{"formula": "rhombohedral CaIrO3 (calcium iridate)", "sg": "R-3c", "case": "193Ir Mössbauer parameters", "xc": "r2SCAN", "nuclear quadrupole splitting of Ir [mm/s]": 1.32, "iridium electric field gradient (V_zz) [×10²¹ V/m²]": 8.58, "Ir quadrupolar asymmetry parameter η_Q": 0.00}
{"formula": "Ni4IrPt4", "sg": "I4/mmm", "case": "193Ir Mössbauer spectrum", "xc": "r2SCAN", "nuclear quadrupole splitting of Ir [mm/s]": 2.06, "iridium electric field gradient (V_zz) [×10²¹ V/m²]": 13.4, "Ir quadrupolar asymmetry parameter η_Q": 0.00}
{"formula": "Cs6AuH4", "sg": "Cmcm", "case": "197Au Mössbauer spectrum", "xc": "r2SCAN+rVV10", "nuclear quadrupole splitting of Au [mm/s]": 1.24, "gold electric field gradient (V_zz) [×10²¹ V/m²]": 10.5, "Au quadrupolar asymmetry parameter η_Q": 0.88}
{"formula": "rhombohedral Cs3K2AuSb2", "sg": "R-3m", "case": "197Au Mössbauer parameters", "xc": "r2SCAN+rVV10", "nuclear quadrupole splitting of Au [mm/s]": -5.61, "gold electric field gradient (V_zz) [×10²¹ V/m²]": -52.9, "Au quadrupolar asymmetry parameter η_Q": 0.00}
{"formula": "hexagonal EuAuP", "sg": "P63/mmc", "case": "197Au Mössbauer parameters", "xc": "r2SCAN", "nuclear quadrupole splitting of Au [mm/s]": 4.77, "gold electric field gradient (V_zz) [×10²¹ V/m²]": 45.0, "Au quadrupolar asymmetry parameter η_Q": 0.00}
{"formula": "orthorhombic Sc6Ni5Ir", "sg": "Cmmm", "case": "193Ir Mössbauer parameters", "xc": "r2SCAN", "nuclear quadrupole splitting of Ir [mm/s]": -0.08, "iridium electric field gradient (V_zz) [×10²¹ V/m²]": -0.52, "Ir quadrupolar asymmetry parameter η_Q": 0.44}
{"formula": "tetragonal AuCl (gold(I) chloride)", "sg": "P42/ncm", "case": "197Au Mössbauer parameters", "xc": "r2SCAN+rVV10", "nuclear quadrupole splitting of Au [mm/s]": -2.90, "gold electric field gradient (V_zz) [×10²¹ V/m²]": -26.6, "Au quadrupolar asymmetry parameter η_Q": 0.40}
{"formula": "orthorhombic Y3Ir2Ga7", "sg": "Cmmm", "case": "193Ir Mössbauer parameters", "xc": "r2SCAN", "nuclear quadrupole splitting of Ir [mm/s]": -1.94, "iridium electric field gradient (V_zz) [×10²¹ V/m²]": -12.2, "Ir quadrupolar asymmetry parameter η_Q": 0.44}
{"formula": "orthorhombic La2Rh3Ir2B4", "sg": "Fmmm", "case": "193Ir Mössbauer parameters", "xc": "r2SCAN", "nuclear quadrupole splitting of Ir [mm/s]": 2.60, "iridium electric field gradient (V_zz) [×10²¹ V/m²]": 16.7, "Ir quadrupolar asymmetry parameter η_Q": 0.19}
{"formula": "Ca6Au2P", "sg": "P21/c", "case": "197Au Mössbauer spectrum", "xc": "r2SCAN", "nuclear quadrupole splitting of Au [mm/s]": 1.76, "gold electric field gradient (V_zz) [×10²¹ V/m²]": 15.9, "Au quadrupolar asymmetry parameter η_Q": 0.50}
{"formula": "HfAu2Zn", "sg": "P63/mmc", "case": "197Au Mössbauer spectrum", "xc": "r2SCAN", "nuclear quadrupole splitting of Au [mm/s]": -0.14, "gold electric field gradient (V_zz) [×10²¹ V/m²]": -1.28, "Au quadrupolar asymmetry parameter η_Q": 0.00}
{"formula": "Rh2IrAl3", "sg": "P4/mmm", "case": "193Ir Mössbauer spectrum", "xc": "r2SCAN", "nuclear quadrupole splitting of Ir [mm/s]": -0.18, "iridium electric field gradient (V_zz) [×10²¹ V/m²]": -1.14, "Ir quadrupolar asymmetry parameter η_Q": 0.00}
{"formula": "Ti3Ta3Ir2", "sg": "R32", "case": "193Ir Mössbauer spectrum", "xc": "r2SCAN", "nuclear quadrupole splitting of Ir [mm/s]": -0.13, "iridium electric field gradient (V_zz) [×10²¹ V/m²]": -0.86, "Ir quadrupolar asymmetry parameter η_Q": 0.00}
{"formula": "(O2)AuF6", "sg": "P-1", "case": "197Au Mössbauer spectrum", "xc": "r2SCAN+rVV10", "nuclear quadrupole splitting of Au [mm/s]": -0.79, "gold electric field gradient (V_zz) [×10²¹ V/m²]": -7.37, "Au quadrupolar asymmetry parameter η_Q": 0.25}
{"formula": "tetragonal EuIrSi3", "sg": "I4mm", "case": "193Ir Mössbauer parameters", "xc": "r2SCAN", "nuclear quadrupole splitting of Ir [mm/s]": -1.27, "iridium electric field gradient (V_zz) [×10²¹ V/m²]": -8.21, "Ir quadrupolar asymmetry parameter η_Q": 0.00}
{"formula": "La2Cu3Au", "sg": "Fmmm", "case": "197Au Mössbauer spectrum", "xc": "r2SCAN", "nuclear quadrupole splitting of Au [mm/s]": 3.24, "gold electric field gradient (V_zz) [×10²¹ V/m²]": 30.5, "Au quadrupolar asymmetry parameter η_Q": 0.03}